DFT results

MnS2 in Pa-3, -1.5% uniaxial strain along [111] by PBEsol → unit-cell parameter a 5.426 Å, volumetric mass density 4.951 g/cc, mean nearest-neighbour (NN) spacing 2.245 Å, minimum first-shell coordination distance d_min of Mn 2.249 Å, maximum distance from Mn to its first-shell neighbors 2.272 Å, mean transverse strain ε_trans 0.447 % [experimental value: unstrained MnS2 (hauerite, Pa-3): density 3.46 g/cm³ (specific gravity)]
Gd2IrCo2Ge5 in Ima2, No. 46 by PBE+U → unit-cell parameter a 5.919 Å, unit-cell edge length b 11.80 Å, unit-cell edge length c 9.929 Å
KNaTa2S6 in P4/mmm, No. 123, pressure: 2 GPa by PBEsol → unit-cell parameter a 4.762 Å, unit-cell edge length c 9.520 Å, volumetric mass density 4.742 g/cc, mean nearest-neighbour (NN) spacing 2.574 Å, minimum first-shell coordination distance d_min of Ta 2.372 Å, maximum distance from Ta to its first-shell neighbors 2.387 Å
ordered MoSe0.5Te1.5 in P3m1, No. 156, +1.5% equibiaxial strain in (0001) by PBE+D3(BJ) → unit-cell parameter a 3.492 Å, unit-cell edge length c 13.35 Å, volumetric mass density 7.701 g/cc, mean nearest-neighbour (NN) spacing 2.667 Å, minimum first-shell coordination distance d_min of Se 2.565 Å, maximum distance from Se to its first-shell neighbors 2.565 Å
CaSrZr2O6 in Amm2, No. 38 by PBE → unit-cell parameter a 8.277 Å, unit-cell edge length b 5.843 Å, unit-cell edge length c 6.022 Å, volumetric mass density 4.632 g/cc, mean nearest-neighbour (NN) spacing 2.121 Å, min. NN distance for Zr 2.027 Å
InGa4AlN6 in Cm, No. 8 by PBEsol → unit-cell parameter a 16.84 Å, unit-cell edge length b 3.221 Å, unit-cell edge length c 5.241 Å, volumetric mass density 5.897 g/cc, mean nearest-neighbour (NN) spacing 1.941 Å, conventional-cell β 90.08 degrees
CdZn2SeTe2 in Cm, -1.2% biaxial strain in the (010) plane by r2SCAN → unit-cell parameter a 14.16 Å, unit-cell edge length b 4.345 Å, unit-cell edge length c 6.039 Å, volumetric mass density 5.687 g/cc, mean nearest-neighbour (NN) spacing 2.548 Å, minimum first-shell coordination distance d_min of Se 2.440 Å
GeS, freestanding sheet, uniaxially strained by +0.75% along a shortest lattice vector by PBE → unit-cell parameter a 3.665 Å, mean nearest-neighbour (NN) spacing 2.420 Å, z_max − z_min of the atomic positions 2.559 Å, minimum first-shell coordination distance d_min of S 2.420 Å, maximum distance from S to its first-shell neighbors 2.470 Å, lateral strain ε_lat (in-plane) -1.123 %
alpha-HgI2 in P42/nmc by PBE+D3(BJ) → unit-cell parameter a 4.411 Å, unit-cell edge length c 12.35 Å, volumetric mass density 6.283 g/cc, mean nearest-neighbour (NN) spacing 2.834 Å, minimum first-shell coordination distance d_min of I 2.834 Å, maximum distance from I to its first-shell neighbors 2.834 Å [experimental value: a = 4.36, c = 12.36 Å (red, HgI2 type (C13)), density 6.4 g/cm³ (α, tetragonal)]
Hf2Ti3CN4 in C2/m, No. 12, +2% equibiaxial strain in (100) by LDA → unit-cell parameter a 9.696 Å, unit-cell edge length b 4.408 Å, unit-cell edge length c 6.969 Å, volumetric mass density 9.027 g/cc, mean nearest-neighbour (NN) spacing 2.134 Å, minimum first-shell coordination distance d_min of N 2.089 Å
NiFe in Pmm2, No. 25 by PBEsol → unit-cell parameter a 2.490 Å, unit-cell edge length b 3.457 Å, unit-cell edge length c 7.608 Å, volumetric mass density 8.713 g/cc, mean nearest-neighbour (NN) spacing 2.460 Å [experimental value: NiFe (tetrataenite, P4/mmm): density 8.275 g/cm³ (calculated from cell)]
Al3PAs2 in P3m1, No. 156, +0.5% equibiaxial strain in (11-20) by PBE → unit-cell parameter a 4.011 Å, unit-cell edge length c 19.69 Å, volumetric mass density 3.182 g/cc, mean nearest-neighbour (NN) spacing 2.435 Å, minimum first-shell coordination distance d_min of P 2.394 Å, maximum distance from P to its first-shell neighbors 2.435 Å
W2Mo5 in C2/m, No. 12, -0.5% uniaxial strain parallel to [001] by PBEsol → unit-cell parameter a 9.435 Å, unit-cell edge length b 4.441 Å, unit-cell edge length c 5.178 Å, volumetric mass density 13.03 g/cc, mean nearest-neighbour (NN) spacing 2.705 Å, minimum first-shell coordination distance d_min of Mo 2.704 Å
wurtzite CdO, +1% equibiaxial strain in (11-20) by PBEsol → unit-cell parameter a 3.652 Å, unit-cell edge length c 5.744 Å, volumetric mass density 6.507 g/cc, mean nearest-neighbour (NN) spacing 2.194 Å, minimum first-shell coordination distance d_min of Cd 2.194 Å, maximum distance from Cd to its first-shell neighbors 2.216 Å [experimental value: unstrained CdO (cubic, Fm-3m): density 8.192 g/cm³]
MnFePtCo in Pmmm, No. 47 by PBEsol → unit-cell parameter a 3.653 Å, unit-cell edge length b 3.660 Å, unit-cell edge length c 7.183 Å, volumetric mass density 12.62 g/cc, mean nearest-neighbour (NN) spacing 2.561 Å, minimum first-shell coordination distance d_min of Mn 2.561 Å
TaPtGe in P4/nmm, at 4 GPa by r2SCAN → unit-cell parameter a 3.876 Å, unit-cell edge length c 6.633 Å, volumetric mass density 14.95 g/cc, mean nearest-neighbour (NN) spacing 2.591 Å, minimum first-shell coordination distance d_min of Ta 2.741 Å, maximum distance from Ta to its first-shell neighbors 2.859 Å